Simulation summary

formula  space group  method  sizes of the largest moments within atomic spheres (Mn) [μB]
rhombohedral LiAgMn2Cl6  R3  HSE  4.49